Calculated properties

Compound, Symmetry, System, Theory, Remark, Static dielectric constant, expt.
SrCdS2O8, R-3, -, DFT (PBEsol), -, 10.4, -
Be6S5O, P31m, "+1.6% biaxial strain in (0001), no Poisson relaxation", r2SCAN meta-GGA, -, 8.0, -
AgBiW2O8, I-4, -, r2SCAN meta-GGA, -, 39.2, -
MgZnK2F6, Fm-3m, same cell size and shape as MgZnTl2F6, r2SCAN meta-GGA, -, 8.6, -
NaTlZnS2, C2/m, -, r2SCAN meta-GGA, -, 11.4, -
SrZnPtO4, P2/m, -, r2SCAN meta-GGA, -, 10.9, -
In4S4TeSe, Imm2, -, r²SCAN+D3(BJ), -, 8.0, -
Rb4MgP2, R-3m, -, DFT (PBEsol), doubtful, 9.2, -
Cs6OTe2, P-3m1, -, r²SCAN+D3(BJ), -, 10.0, -
LiTiIrSn, F-43m, -, DFT (PBEsol), doubtful, 31.8, -
Na2LaO6I, R-3, -2% (11-20) biaxial strain, r2SCAN meta-GGA, -, 13.9, -
Be2Zn4S5Se, P3m1, -, r2SCAN meta-GGA, -, 8.4, -
ZnS, P3m1, +2% biaxial strain in the (11-20) plane, r2SCAN meta-GGA, -, 8.9, unstrained ZnS (phase not stated): static permittivity = 8.6 (at 94 GHz)
LuBr2I, Cmcm, -, DFT (PBEsol), -, 10.3, -
AlVO4, F-43m, -, r²SCAN+D3(BJ)-ATM, -, 4.2, -
Rb2NaLiSe2, P-4m2, -, DFT (PBEsol), -, 9.7, -